Computed values

layer of atomic O on the Si-terminated hexagonal MoSi2(10-11) surface, 5.6 at./nm² of O by BEEF-vdW on rescaled rev-vdW-DF2 geometries (remark: the same calculation in rev-vdW-DF2 missed its lab check on pure metals) => average adsorption energy per O atom relative to H₂O(g) − H₂(g), negative if exothermic -1.11 eV